amorphous InGaZnO₄ with a low mass density of 5.24 g cm⁻³, Ga atom (bonded to 4 O; 3.77 Å from the defect) at an O vacancy (charge 0; the missing O was bonded to 2 In, 1 Ga and 1 Zn; nearest metals Ga at 1.6 Å, Zn at 1.7 Å, In at 2.5 Å, In at 3.2 Å and Ga at 3.8 Å) / LAK on r2SCAN geometries (remark: such values missed their lab check; a learned potential made the glass) / ⁷¹Ga NMR quadrupolar coupling parameter C_Q: -5.5 MHz